Calculated properties

[r2SCAN] RbCaBrI2 (space group P21/m), (010) surface, 4.6 Å film: VBM depth below vacuum = 6.56 eV
[PBEsol] KTl2TaSe4 (space group I-42m), Cd-for-Tl substitution (CdTl), 12.5% Cd (remark: doubtful): net spin magnetic moment per cell = 0.998 μB, maximum spin magnetic moment on a single atom = 0.177 μB
[r2SCAN] ScIn4AlN6 (space group C2), neutral N vacancy (VN) (next to 3 In and 1 Sc), 36-atom cell, from the pure elements: energy of formation = 2.15 eV
[HSE06] Zn4STe3 (space group Amm2), Sb substituting for Te (site 1 of 2), 1 in 12: calculated maximum gap around the Fermi energy = 1.048 eV, calculated highest occupied to lowest unoccupied eigenvalue gap = 0.000 eV